Crystal & Space group & System & Method & Remark & Static k value & experimental value \\
\hline
NaHgSbSe$_4$ & I$\bar{4}$ & on the lattice of NaHgSbS4 & DFT (PBEsol) & doubtful & 13 & - \\
NaCl-type SrO & - & - & DFT (r2SCAN) & - & 17 & static permittivity 13.3 (cubic) \\
CsRb$_2$MgBr$_5$ & Immm & +0.75% biaxial strain in the (100) plane & DFT (PBEsol) & - & 8 & - \\
Cs$_3$RbPd$_2$Te$_4$ & C2 & at 4 GPa & DFT (PBEsol) & doubtful & 10 & - \\
alpha-CaF$_2$ & - & - & DFT (r2SCAN) & - & 7 & static permittivity 6.79 (fluorite, at radio frequency) \\
Mg$_2$SiTe$_2$Se$_2$ & Fmm2 & - & DFT (r2SCAN) & - & 8 & - \\
RbPtO6Br & P312 & - & DFT (PBEsol) & doubtful & 10 & - \\
21R-SiC & - & +3.6% uniaxial strain along [1-100], other dimensions held & DFT (r2SCAN) & - & 10 & unstrained SiC (α, P63mc): static permittivity 9.7 (298 K) \\
Rb3TeH & Pm-3m & - & DFT (LDA) & - & 11 & - \\
Sr$_4$As$_2$HBr & R$\bar{3}$m & - & DFT (r2SCAN) & - & 20 & - \\
CdZn2S3 & Cc & at 4 GPa & DFT (r2SCAN) & - & 8 & - \\
Be$_2$Zn$_2$SeTe$_3$ & Cm & - & DFT (r2SCAN) & - & 9 & - \\